Simulation summary

## ZnCd2S3 in Cmc21
PET-OMat-S (machine-learned potential) results
atomic volume: 24 Å³ per atom